Calculated properties

When an interstitial H atom paired with a missing O atom in m-HfO₂ (charge -2, at a 4-fold site of O, C1 symmetry) is calculated with PBEsol at r²SCAN's lattice, the defect bond length d_H-Hf (shortest) is 1.976 Å.